Computed values

compound & symmetry & system & method & remark & substitutional energy [eV] \\
\hline
cubic CoGaMnTa & #216 & substitutional Ni on the Co site, substitution level 1/8 & HSE06 & doubtful: it includes the strain energy of another functional's geometry & 0.5 \\
trigonal ordered CdS$_{0.375}$Se$_{0.625}$ & #156 & substitutional Br on the Se site (site 2 of 5), substitution level 1/15 & r2SCAN+rVV10 & - & 0.6 \\
monoclinic Ba$_2$P$_2$Sc & #15 & substitutional As on the P site, substitution level 1/12 & PBEsol & - & 0.0 \\
Ca2Pt3Sn & R-3m & Fe substituting for Pt, 1 in 12 & HSE06 & doubtful: it includes the strain energy of another functional's geometry & 1.6 \\
rhombohedral GeHf$_2$Sb & #160 & substitutional Ga on the Sb site, substitution level 1/13 & PET-MAD-S 1.6 (machine-learned potential) & - & 1.3 \\
La3Sb & Pm-3m & Si substituting for Sb, 1 in 8 & PET-OMAD-S (machine-learned potential) & - & 1.2 \\
cubic Hf$_6$NZr$_2$ & #225 & substitutional W on the Hf site, substitution level 1/24 & vdW-DF3-opt1 & doubtful: it includes the strain energy of another functional's geometry & 1.1 \\
tetragonal Ag$_2$CuPSe$_4$ & #82 & substitutional As on the P site, substitution level 1/5 & SevenNet-l3i5 (machine-learned potential) & - & 0.2 \\
tetragonal At$_2$Cl$_2$Cs$_2$Sn & #139 & substitutional F on the Cl site, substitution level 1/10 & r²SCAN & - & -1.3 \\
BaPd3Ga2 & P6/mmm & Si substituting for Ga, 1 in 12 & PBEsol & - & 0.1 \\
orthorhombic Al$_3$As$_3$InP & #25 & substitutional Pb on the In site, substitution level 1/4 & HSE06 & - & 1.8 \\
Cu3Au-type Cu$_3$Pt & - & substitutional Cr on the Pt site, substitution level 1/8 & PET-OMat-S (machine-learned potential) & - & 1.4 \\
trigonal MgPb$_2$Se$_3$ & #164 & substitutional Te on the Se site (next to 6 Pb), substitution level 1/12 & LAK & doubtful: it includes the strain energy of another functional's geometry & 0.8 \\
zincblende InSb & - & substitutional Co on the In site, substitution level 1/16 & PBEsol & doubtful & 1.6 \\
orthorhombic Cd$_2$MgS$_3$ & #71 & substitutional Br on the S site (site 2 of 2), substitution level 1/15 & r²SCAN & - & 0.4 \\
pyrite-type GeN$_2$ & - & substitutional Be on the Ge site, substitution level 1/16 & MS0 & doubtful: it includes the strain energy of another functional's geometry & 0.5 \\
rhombohedral ordered Sn$_{0.3}$Ge$_{0.1}$Si$_{0.6}$ & #160 & substitutional Al on the Sn site (site 2 of 3), substitution level 1/12 & HSE06 & - & 0.0 \\
orthorhombic ordered K$_{0.2}$Na$_{0.8}$I & #71 & substitutional Ca on the K site, substitution level 1/5 & r²SCAN & doubtful & 1.7 \\
YAuO & P4/nmm & Ta substituting for Y, 1 in 8 & r²SCAN & - & 3.2 \\
orthorhombic Bi$_2$Ni$_4$Sb$_2$Zr$_3$ & #42 & substitutional vanadium on the Zr site (site 2 of 2), substitution level 1/9 & vdW-DF-C09 & doubtful: it includes the strain energy of another functional's geometry & 2.4 \\
trigonal N$_3$TiVZr & #156 & substitutional Ta on the Zr site, substitution level 1/4 & rSCAN & doubtful: it includes the strain energy of another functional's geometry & 1.4 \\
B2 PdCu & Pm-3m & Nb substituting for Pd, 1 in 16 & r²SCAN & - & -0.1 \\
La2FeZnC & P4/mmm & In substituting for Zn, 1 in 6 & PBEsol & doubtful & -0.3 \\
trigonal Ba$_2$CaS$_3$ & #164 & substitutional Na on the Ba site, substitution level 1/8 & PBEsol+D3(BJ) & doubtful: it includes the strain energy of another functional's geometry & 3.8 \\
ReMo$_2$ZrS$_8$ & Pmm2, orthorhombic & Fe substitutional on Mo (Fe$_{Mo}$) (site 2 of 2), 1 in 4 & MACE-MPA-0 (machine-learned potential) & doubtful: it includes the strain energy of another functional's geometry & 2.1 \\
trigonal C$_6$Cr$_3$NbTa$_2$ & #156 & substitutional Cl on the C site (site 5 of 6), substitution level 1/24 & PET-OMat-S (machine-learned potential) & - & 1.4 \\
cubic Ca$_3$NZn & #221 & substitutional O on the N site, substitution level 1/8 & PBEsol & doubtful & -3.6 \\
trigonal CO$_2$Ti$_6$ & #162 & substitutional B on the O site, substitution level 1/6 & PBEsol & - & 5.1 \\
zinc-blende CdTe & F-43m & Sr substituting for Cd, 1 in 16 & PBEsol & - & -1.7 \\
triclinic BiLa$_6$Sb$_3$Te$_2$ & #2 & substitutional K on the La site (next to 1 Bi, 3 Sb and 2 Te), substitution level 1/18 & WC & doubtful: it includes the strain energy of another functional's geometry & 1.6 \\
Hf2ZrSiC4 & P3m1 & Al substituting for Si, 1 in 4 & HSE06 & doubtful: it includes the strain energy of another functional's geometry & 0.5 \\
tetragonal Ag$_3$AuSc$_2$ & #99 & substitutional In on the Au site, substitution level 1/4 & PET-MAD-S 1.6 (machine-learned potential) & - & 0.8 \\